{"formula": "adsorbate-free Ru (0001) facet", "case": "O atom (bonded to C, and to 2 Ru of the surface) of intact adsorbed butanal, coverage = 0.99/nm2", "xc": "PBEsol ΔSCF on r2SCAN+rVV10 geometries", "remark": "not checked against measurements", "core-level O 1s binding-energy shift (relative to O bonded to C in gaseous butanal, after adding the adsorbate-free surface's work function) [eV]": -2.02}
{"formula": "the sixth transition state in the aqueous cleavage of the Si-N bond of Si(NH2)2(OH)-NHSiH3 (a cluster model of silicon nitride) by acetic acid", "case": "3 further explicit waters, etchant at 1 mol/L, associative path; at this point: H transfer", "xc": "B3LYP-D4/C-PCM", "Si-N distance (bond to the leaving group) [Å]": 1.974, "magnitude of the imaginary frequency [cm-1]": 916}
{"formula": "atomic H adsorbed on bare amorphous InGaZnO4", "case": "coverage 0.86 per nm²", "xc": "r2SCAN+rVV10", "remark": "not checked against measurements; a self-trapped state could be lower; the gap nearly closes, so it's sensitive to the cell and method; one small patch, and a learned potential made the glass", "adsorption energy (negative if bound) [eV]": -2.91, "adsorption energy (against half a free H2 molecule) [eV]": -0.58}
{"formula": "polar orthorhombic (Pca21) Hf0.5Zr0.5O2 with uncompensated vacancies on 6.25% of the O sites", "case": "stress-free, one quasi-random Hf16Zr16O60 cell, single domain, axis 1 the long one and 3 along the polarization as counted from fluorite", "xc": "LDA", "remark": "not checked against measurements", "piezoelectric constant e33 [C/m²]": -2.40, "piezoelectric constant e31 [C/m²]": -1.04, "piezoelectric constant e32 [C/m²]": -1.45, "piezoelectric constant e15 [C/m²]": -0.15, "piezoelectric constant e24 [C/m²]": 0.72}
{"formula": "AlCl3 on mixed Cl/NH-terminated β-Si3N4(0001), 6.0 Cl and 6.0 NH per nm²", "case": "molecularly adsorbed at 0.67 per nm²", "xc": "rev-vdW-DF2//r2SCAN+rVV10", "remark": "not checked against measurements", "adsorption energy (against half a free Al2Cl6 molecule) [eV]": 0.21}
{"formula": "Si(100)-(2×1):H with one H on each dimer atom", "case": "etch step (*Si)2(*SiH)SiCl + HCl(g) → (*Si)(*SiH)SiCl2 + *SiH (HCl breaking the Si-Si back bond), 1.18 nm² slab cell", "xc": "RPBE//r2SCAN+rVV10", "remark": "not checked against measurements", "adsorption energy before reaction (negative if bound) [eV]": 0.10}
{"formula": "gas-phase reaction PH2(CF3) → PH + CHF3", "xc": "PBE0-D3(BJ)", "remark": "not checked against measurements", "reaction enthalpy at 298 K [kJ/mol]": 178.7, "reaction entropy at 298 K and 1 bar [J/(mol K)]": 144}
{"formula": "the aqueous cleavage of the Ge-Si bond of Ge(SiH3)3-SiH3 (a cluster model of SiGe) by water", "case": "3 further explicit waters, in pure water, an alternative to the lowest path found, direct path with no adduct", "xc": "PBE0-D3(BJ)/SMD//B3LYP-D4", "remark": "this method missed its lab check; ωB97M-V's barriers for Ge and SiGe are far above those from measured etch rates", "Gibbs energy barrier at 25 °C (largest rise from the reactants or any minimum reached first) [kJ/mol]": 222.5}
{"formula": "α-cristobalite SiO2(101) with 4.9 single silanols per nm²", "case": "etch step (*O)3Si(CH3) + HF(g) + H2O(g) → (*O)2SiF(CH3) + *OH + H2O(g) (HF breaking the Si-O back bond, with H2O as the proton's relay), 1.63 nm² cell", "xc": "HSE06-D3(BJ)//r2SCAN+rVV10 with a CCSD(T) cluster correction", "remark": "r2SCAN+rVV10 missed its lab check on barriers; a better way to the gas may need less", "overall barrier (largest rise from any state to a later one, desorption included) [eV]": 1.89}
{"formula": "W (tungsten)", "sg": "Im-3m", "case": "randomly distributed substitutional P on W sites, N_defects/N_sites = 12.0/100", "xc": "PBEsol", "density [g/cm³]": 18.1, "volume change from the perfect crystal with as many sites (uncertain by 0.5 points or more) [%]": -2.5}
{"formula": "PdSi", "sg": "Pnma", "case": "interstitial Pd", "xc": "RPBE + transition-state theory with r2SCAN vibrations", "remark": "the same calculation in r2SCAN missed its lab check on diffusion in compounds", "log10 of the defect's own diffusion coefficient in cm²/s at 300 °C (along b)": -12.6}
{"formula": "CaZn2Si2", "sg": "I4/mmm", "case": "r2SCAN-optimized geometry", "xc": "r2SCAN + Boltzmann transport with a constant mean free path", "remark": "not checked against measurements", "transverse orbital magnetoresistance Δρ/ρ (averaged over three axes, with field times mean free path at 100 T nm) [%]": 3.1, "transverse orbital magnetoresistance Δρ/ρ (averaged over three axes, with field times mean free path at 1000 T nm) [%]": 73, "longitudinal orbital magnetoresistance Δρ/ρ (averaged over three axes, with field times mean free path at 100 T nm) [%]": 1.7, "longitudinal orbital magnetoresistance Δρ/ρ (averaged over three axes, with field times mean free path at 1000 T nm) [%]": 25}
{"formula": "added Co atom in a-CaMgSi2O6", "case": "0 charge state, average over supercells", "xc": "HSE06 on r2SCAN geometries", "remark": "not checked against measurements; a learned potential made the glass; charge or spin leaves the guest in some cells; an electronic state is unsure", "barrier to migrate 10 Å from its lowest site [eV]": 2.32}
{"formula": "gas-phase reaction PH2(OEt) → PH2 + OEt", "xc": "a collision-limit estimate on ωB97M-V//PBE0-D3(BJ)", "remark": "not checked against measurements", "log10 of an upper bound on the high-pressure rate constant in s⁻¹ (200 °C)": -17.4, "log10 of an upper bound on the high-pressure rate constant in s⁻¹ (300 °C)": -11.0, "log10 of an upper bound on the high-pressure rate constant in s⁻¹ (400 °C)": -6.5}
{"formula": "surface step Si3H8* + Cl* → SiH3SiH2SiH2* + HCl* on the Co/Si-terminated (100) face of CoSi", "xc": "RPBE//rev-vdW-DF2", "remark": "an adsorbate has partly split", "activation barrier from the separately adsorbed reactants [eV]": 1.20}
{"formula": "interstitial H in amorphous In-Zn oxide (In:Zn = 1:1)", "case": "charge 0, with H bonded to Zn at 1.74 Å, Zn at 1.76 Å, and 2.30 Å from the nearest O", "xc": "r2SCAN", "remark": "a learned potential made the glass", "Bader charge of H [e]": -0.22}
{"formula": "single Au atom adsorbed on a free-standing 2H-MoS2 monolayer at +2% biaxial strain", "xc": "HSE06", "remark": "such sites, shapes and spins missed their lab check", "net spin moment (charge +1) [μB]": 0.0, "distance from the Au atom to its nearest neighbour, S (charge +1) [Å]": 2.25, "height of the Au atom above the sheet's outer atomic plane (charge +1) [Å]": 2.19, "Bader charge of the Au atom (charge +1) [e]": 0.35, "net spin moment (charge 0) [μB]": 1, "distance from the Au atom to its nearest neighbour, S (charge 0) [Å]": 2.37}
{"formula": "the gas-phase reaction NiBr2 + SiH4 → NiHBr + SiH3Br", "xc": "ωB97M-V//PBE0-D3(BJ)", "remark": "not checked against measurements; the program warned about an electronic state", "reaction enthalpy at 298 K [kJ/mol]": 73.0, "Gibbs energy of reaction at 298 K and 1 bar [kJ/mol]": 63, "Gibbs energy of reaction at 500 K and 1 bar [kJ/mol]": 55, "Gibbs energy of reaction at 700 K and 1 bar [kJ/mol]": 46}
{"formula": "HfO2 film on the GaN(0001) substrate", "case": "Hf atom (bonded to 7 O at 2.04 to 2.23 Å; 3.4 Å into the amorphous HfO2 from the interface at the N face (000-1) of GaN) in a stack", "xc": "HSE06", "remark": "one small model of the interface", "intrinsic-atomic-orbital (IAO) charge of Hf (ground state) [e]": 1.51}
{"formula": "H interstitial near the nitrided SiO2/4H-SiC interface on the polar (0001) and (000-1) faces", "case": "d = 1.9 Å into a-SiO2 from interface #1, 4H-SiC(0001) (Si face)/SiO2 (nitrided), CN = 1 (to N) for q = +1, CN = 1 (to Si) for q = -1", "xc": "TASK", "remark": "one site in one model; one charge is only metastable; the same calculation in HSE06 missed its lab check", "transition level above valence band of 4H-SiC (+1/0) [eV]": 3.40}
{"formula": "the gas-phase dissociative ionization e⁻ + ZnFCl → ZnF + Cl⁺ + 2 e⁻", "xc": "ωB97M-V//ωB97X-D3(BJ)", "remark": "not checked against measurements", "thermochemical threshold energy at 0 K [eV]": 17.38}
{"formula": "isolated Se⁰–Br⁰ atom pair", "case": "different orbitals for different spins, lowest state found", "xc": "scalar-relativistic r2SCAN", "net number of unpaired spins (0.3 Å apart)": 1, "net number of unpaired spins (0.35 Å apart)": 1, "net number of unpaired spins (0.4 Å apart)": 1, "net number of unpaired spins (0.45 Å apart)": 1, "net number of unpaired spins (0.5 Å apart)": 3, "net number of unpaired spins (0.6 Å apart)": 3}
{"formula": "rupture of the Si–O linkage of Si(OSiH3)2F-OSiH3 (a molecular model of SiO2) on attack by HF together with HCl in water", "case": "extra explicit H2O: 3, etchant: 1 mol/L, preassociated, mechanism: associative", "xc": "r2SCAN-D4/SMD//B3LYP-D4", "remark": "this method missed its lab check", "Gibbs energy barrier at 25 °C (largest rise from the reactants or any minimum reached first) [kJ/mol]": 61.7, "log10 of the Eyring rate per bond in s⁻¹ (25 °C, 1 mol/L of preassociated etchant)": 2.0}
{"formula": "wurtzite GaN co-doped with Li (12.5% of cation sites) and P (12.5% of cation sites)", "case": "cell and ions relaxed to zero stress, one Ga36Li6P6N48 SQS cell, single ferroelectric domain", "xc": "r2SCAN+rVV10", "clamped-ion piezoelectric constant e33 [C/m²]": -0.73, "internal-strain part of the piezoelectric constant e33 [C/m²]": 1.11, "clamped-ion elastic constant C33 [GPa]": 443}
{"formula": "clean α-Al2O3(0001)", "case": "C atom (bonded to H, 2 C and Zr) of intact adsorbed ZrCp(NMe2)3, coverage = 0.73/nm2", "xc": "r2SCAN on r2SCAN+rVV10 geometries", "remark": "partly dissociated, with a bond stretched by over 18%; at best metastable, as a reacted form is lower", "Bader charge of C (ground state) [e]": -0.34, "Bader charge of C (with the core hole, counting its charge) [e]": -1.31, "adsorbate's gain of Bader electrons with the core hole (which overstates the charge transfer)": 0.15}
{"formula": "WSSe/MoSe2 heterobilayer with AbA CaC stacking (WSSe on top, Se-W-S from bottom to top)", "case": "bottom-up stacking notation, uppercase anions, strained into a commensurate 1×1 cell", "xc": "rev-vdW-DF2", "remark": "not checked against measurements", "valence band maximum relative to the vacuum above [eV]": -5.882, "conduction band minimum relative to the vacuum above [eV]": -4.683}
{"formula": "the reaction PO* → O* + P* on Si-terminated Mo3Si(110)", "xc": "RPBE//rev-vdW-DF2", "remark": "the saddle has no imaginary mode on a rigid slab", "activation barrier from the adsorbed reactant [eV]": 0.19}
{"formula": "second intermediate in the aqueous oxidation of the Ga-Sb bond of GaCl2(H2O)-SbH2 (a cluster model of GaSb) by Br2", "case": "3 further explicit waters, etchant at 1 mol/L, multistep oxidation; at this point: with the bond whole and no new group other than water on the metal after the oxidant has split", "xc": "ωB97M-V/SMD//B3LYP-D4", "Ga-Sb Wiberg bond order (bond to the leaving group)": 0.71, "intrinsic atomic orbital charge on the central Ga [e]": 0.81, "intrinsic atomic orbital charge on the leaving Sb [e]": 0.84}
{"formula": "bare Cu2O(111) slab", "case": "etch step HBr(g) → Br (on 1 Cu) + H (on 1 O) (HBr splitting its H-Br bond, starting over Cu and O), A_cell = 1.24 nm²", "xc": "HSE06-D3(BJ)//r2SCAN+rVV10", "remark": "not checked against measurements; the surface is metastable, as it has a lower form", "reaction energy (from the separated reactants to the product) [eV]": -2.31}
{"formula": "a free-standing (011) film of 8 cation layers cut from polar orthorhombic (Pca21) Hf0.5Zr0.5O2", "case": "polar axis c, Hf and Zr in alternate planes, 1×2 cell, with 3 × (OH⁻ added on the positive face and H⁺ added on the negative face) per 75 Å² cell", "xc": "r2SCAN on r2SCAN+rVV10 geometries", "remark": "not checked against measurements", "energy of the crystal that it was cut from relative to the bulk monoclinic (P21/c) phase [meV per cation]": 54.6}
{"formula": "a shorted capacitor of polar (Pca21) Hf0.5Zr0.5O2 (111) between Ru(0001) electrodes", "case": "6 cation planes thick, ordered alloy, hcp Ru strained to fit the film, abrupt single-domain model, polarization counted from cubic fluorite, with 1 O removed for each outermost cation at its top interface, polarized toward the top interface", "xc": "HSE06 band edges on the r2SCAN+rVV10 line-up", "remark": "this method missed its lab check", "electron barrier (interface that the polarization points away from) [eV]": 2.14, "electron barrier (interface that the polarization points toward) [eV]": 1.85, "hole barrier (interface that the polarization points away from) [eV]": 3.59, "hole barrier (interface that the polarization points toward) [eV]": 3.88}
{"formula": "SiF2 adsorbed on Si-terminated NiSi2(111)", "xc": "detailed balance with unit sticking on optB88-vdW//rev-vdW-DF2", "remark": "the same calculation in rev-vdW-DF2 missed its lab check on binding energies", "log10 of the desorption rate constant in s⁻¹ (200 °C)": 2.3, "log10 of the desorption rate constant in s⁻¹ (300 °C)": 4.8, "log10 of the desorption rate constant in s⁻¹ (400 °C)": 6.5}